First-principles data

Q: What does CCSD(T)//ωB97X-D3(BJ) give for the gas-phase formation of AlH(CH3)(OOH) and CH4 from AlH(CH3)2 and H2O2 by protonolysis?
A: The molar reaction enthalpy ΔrH at T = 298 K is -162.1 kJ mol⁻¹.

Q: What does CCSD(T)//ωB97X-D3(BJ) give for the gas-phase ligand exchange TaBr5 + SiH2I2 → TaBr4I + SiH2BrI (remark: not checked against measurements)?
A: The molar reaction enthalpy ΔrH at T = 298 K is -1.2 kJ mol⁻¹.

Task: estimate the ωB97M-V//ωB97X-D3(BJ) result for gas-phase protolytic ligand exchange between SnCl4 and HN(CH3)2 forming Sn(N(CH3)2)Cl3 and HCl.
Answer: molar reaction enthalpy ΔrH at T = 298 K 61.2 kJ mol⁻¹, ΔGr at 1 bar and 100 °C 63.9 kJ mol⁻¹, ΔGr at 1 bar and 200 °C 64.9 kJ mol⁻¹, ΔGr at 1 bar and 300 °C 65.8 kJ mol⁻¹ and ΔGr at 1 bar and 400 °C 66.7 kJ mol⁻¹

Task: estimate the ωB97M-V//ωB97X-D3(BJ) result for the gas-phase oxidative addition of HBr to Pt(CH3)2(CO)2 to form PtH(CH3)2Br(CO)2 (remark: this method missed its lab check on transition metals' reaction enthalpies; the path may end in a higher isomer of the product).
Answer: molar reaction enthalpy ΔrH at T = 298 K -3.9 kJ mol⁻¹, ΔGr at 1 bar and 100 °C 50.9 kJ mol⁻¹, ΔGr at 1 bar and 200 °C 66.0 kJ mol⁻¹, ΔGr at 1 bar and 300 °C 81.2 kJ mol⁻¹ and ΔGr at 1 bar and 400 °C 96.3 kJ mol⁻¹

Q: What does ωB97M-V//ωB97X-D3(BJ) give for the protolysis reaction HF + SiF(CH3)2(N(CH3)2) → CH4 + SiF2(CH3)(N(CH3)2) in the gas phase?
A: The molar reaction enthalpy ΔrH at T = 298 K is -156.3 kJ mol⁻¹, the ΔGr at 1 bar and 100 °C is -156.8 kJ mol⁻¹, the ΔGr at 1 bar and 200 °C is -156.6 kJ mol⁻¹, the ΔGr at 1 bar and 300 °C is -156.3 kJ mol⁻¹ and the ΔGr at 1 bar and 400 °C is -155.7 kJ mol⁻¹.

Task: estimate the PW6B95-D3(BJ)//ωB97X-D3(BJ) result for the gas-phase ligand exchange Pt(CH3)2(1,5-cyclooctadiene) + AlI3 → Pt(CH3)(1,5-cyclooctadiene)I + Al(CH3)I2 (cod: 1,5-cyclooctadiene) (remark: not checked against measurements).
Answer: molar reaction enthalpy ΔrH at T = 298 K -25.3 kJ mol⁻¹

Q: What does r2SCAN-D4//ωB97X-D3(BJ) give for the gas-phase formation of Sn(CH3)2I2 and CH4 from Sn(CH3)3I and HI by protonolysis?
A: The molar reaction enthalpy ΔrH at T = 298 K is -133.6 kJ mol⁻¹.

Q: What does PW6B95-D3(BJ)//ωB97X-D3(BJ) give for the gas-phase ligand exchange Ir(Me-amd)(CO)2 + Si2H6 → IrH(CO)2 + CH3NC(CH3)N(CH3)SiH2SiH3 (Me-amd: N,N'-dimethylacetamidinate) (remark: not checked against measurements)?
A: The molar reaction enthalpy ΔrH at T = 298 K is 114.9 kJ mol⁻¹.

Q: What does PW6B95-D3(BJ)//ωB97X-D3(BJ) give for the gas-phase protolysis VOCl3 + CH3OH → VO(CH3O)Cl2 + HCl (remark: the same calculation in ωB97M-V missed its lab check on transition metals' reaction enthalpies)?
A: The molar reaction enthalpy ΔrH at T = 298 K is -20.1 kJ mol⁻¹.

Task: estimate the ωB97M-V//ωB97X-D3(BJ) result for the gas-phase protolysis Ti(OH)2I2 + H2O → Ti(OH)3I + HI (remark: this method missed its lab check on transition metals' reaction enthalpies).
Answer: molar reaction enthalpy ΔrH at T = 298 K 0.8 kJ mol⁻¹, ΔGr at 1 bar and 100 °C -1.4 kJ mol⁻¹, ΔGr at 1 bar and 200 °C -2.6 kJ mol⁻¹, ΔGr at 1 bar and 300 °C -4.0 kJ mol⁻¹ and ΔGr at 1 bar and 400 °C -5.6 kJ mol⁻¹

Q: What does PW6B95-D3(BJ)//ωB97X-D3(BJ) give for the bimolecular gas-phase abstraction step CH3 + RuH2(PF3)4 → CH4 + RuH(PF3)4 (remark: the same calculation in ωB97M-V missed its lab check on transition metals' reaction enthalpies)?
A: The molar reaction enthalpy ΔrH at T = 298 K is -128.0 kJ mol⁻¹.

Task: estimate the PW6B95-D3(BJ)//ωB97X-D3(BJ) result for Hf(CH3)3I + Al(CH3)3 → Hf(CH3)4 + Al(CH3)2I (gas-phase ligand exchange) (remark: not checked against measurements).
Answer: molar reaction enthalpy ΔrH at T = 298 K 39.1 kJ mol⁻¹

Task: estimate the r2SCAN-D4//ωB97X-D3(BJ) result for the gas-phase oxidative addition NbHCp2 + H2 → NbH3Cp2 (remark: the same calculation in ωB97M-V missed its lab check on transition metals' reaction enthalpies).
Answer: molar reaction enthalpy ΔrH at T = 298 K -90.3 kJ mol⁻¹

Q: What does PW6B95-D3(BJ)//ωB97X-D3(BJ) give for the gas-phase ligand exchange Ta(CH3)F4 + Al(CH3)3 → Ta(CH3)2F3 + Al(CH3)2F (remark: not checked against measurements)?
A: The molar reaction enthalpy ΔrH at T = 298 K is -22.5 kJ mol⁻¹.

Task: estimate the ωB97M-V//ωB97X-D3(BJ) result for the gas-phase oxidative addition CuCp + SiH2Cl2 → CuH(SiHCl2)Cp (remark: this method missed its lab check on transition metals' reaction enthalpies; a species has a lower, rearranged form; a species is a high-lying triplet, not what would really form).
Answer: molar reaction enthalpy ΔrH at T = 298 K 159.7 kJ mol⁻¹, ΔGr at 1 bar and 100 °C 200.1 kJ mol⁻¹, ΔGr at 1 bar and 200 °C 212.6 kJ mol⁻¹, ΔGr at 1 bar and 300 °C 225.0 kJ mol⁻¹ and ΔGr at 1 bar and 400 °C 237.4 kJ mol⁻¹

Task: estimate the PBE0-D3(BJ)//ωB97X-D3(BJ) result for the gas-phase ligand exchange InH2F + BH3 → InH3 + BH2F (remark: not checked against measurements).
Answer: molar reaction enthalpy ΔrH at T = 298 K -75.1 kJ mol⁻¹

Q: What does ωB97M-V//ωB97X-D3(BJ) give for the gas-phase reaction MoO2Br2 + Si(NH2)3 → MoOBr2 + Si(O)(NH2)3 (second reactant: a molecular model of a K centre, which is a threefold Si with an unpaired electron; surface modeled: silicon nitride) (remark: not checked against measurements; the pair has a much lower bound form, so the molecule may stay on the site instead)?
A: The molar reaction enthalpy ΔrH at T = 298 K is 43.8 kJ mol⁻¹, the ΔGr at 1 bar and 100 °C is 36.4 kJ mol⁻¹, the ΔGr at 1 bar and 200 °C is 34.4 kJ mol⁻¹, the ΔGr at 1 bar and 300 °C is 32.5 kJ mol⁻¹ and the ΔGr at 1 bar and 400 °C is 30.6 kJ mol⁻¹.

Q: What does ωB97M-V//ωB97X-D3(BJ) give for the gas-phase abstraction Co(tmeda)Cl2 + OH → Co(CH3N(CH2)CH2CH2N(CH3)CH3)Cl2 + H2O (tmeda: tetramethylethylenediamine) (remark: this method missed its lab check on transition metals' reaction enthalpies; spin-contaminated)?
A: The molar reaction enthalpy ΔrH at T = 298 K is -124.8 kJ mol⁻¹, the ΔGr at 1 bar and 100 °C is -124.5 kJ mol⁻¹, the ΔGr at 1 bar and 200 °C is -124.5 kJ mol⁻¹, the ΔGr at 1 bar and 300 °C is -124.6 kJ mol⁻¹ and the ΔGr at 1 bar and 400 °C is -124.7 kJ mol⁻¹.

Q: What does PW6B95-D3(BJ)//ωB97X-D3(BJ) give for the gas-phase protolysis ScHBr2 + H2 → ScH2Br + HBr (remark: the same calculation in ωB97M-V missed its lab check on transition metals' reaction enthalpies)?
A: The molar reaction enthalpy ΔrH at T = 298 K is 220.3 kJ mol⁻¹.

Task: estimate the CCSD(T)//ωB97X-D3(BJ) result for the gas-phase formation of Ru(OOH)F4 and HF from RuF5 and H2O2 by protonolysis (remark: the same calculation in ωB97M-V missed its lab check on transition metals' reaction enthalpies).
Answer: molar reaction enthalpy ΔrH at T = 298 K -73.3 kJ mol⁻¹

Q: What does r2SCAN-D4//ωB97X-D3(BJ) give for the gas-phase formation of GeClF3 and HCl from GeCl2F2 and HF by protonolysis?
A: The molar reaction enthalpy ΔrH at T = 298 K is 2.3 kJ mol⁻¹.

Q: What does CCSD(T)//ωB97X-D3(BJ) give for PtH(CH3)(CO)2 + SiH4 → PtH2(CO)2 + SiH3CH3 (gas-phase ligand exchange) (remark: not checked against measurements)?
A: The molar reaction enthalpy ΔrH at T = 298 K is -43.3 kJ mol⁻¹.

Task: estimate the PW6B95-D3(BJ)//ωB97X-D3(BJ) result for the gas-phase ligand exchange SnH2Cl2 + AlH3 → SnH3Cl + AlH2Cl (remark: not checked against measurements).
Answer: molar reaction enthalpy ΔrH at T = 298 K -78.5 kJ mol⁻¹

Q: What does CCSD(T)//ωB97X-D3(BJ) give for WO(C2H5)F3 + Zn(C2H5)2 → WO(C2H5)2F2 + Zn(C2H5)F (gas-phase ligand exchange) (remark: not checked against measurements)?
A: The molar reaction enthalpy ΔrH at T = 298 K is 26.0 kJ mol⁻¹.